First-principles data

| crystal | space group | system | method | remark | result |
|---|---|---|---|---|---|
| NiNbTa | Fmmm | - | DFT-LDA | doubtful: it includes the strain energy of another functional's geometry | heat of formation -0.2 eV atom⁻¹ |
| CsRb2MgBr5 | Immm | +1.5% biaxial strain in the (100) plane | HSE06+BSE | - | lowest direct exciton binding energy 0.703 eV; refractive index n at 589 nm with electron-hole interaction 1.818 |